Computed values

HSE06 run on In₃AlSb₂Te₆ (C2/m, monoclinic) finished: ΔH_mix relative to InSbTe₂ (R3̄m) and InAlTe₂ (R3̄m) = 10.06 meV per atom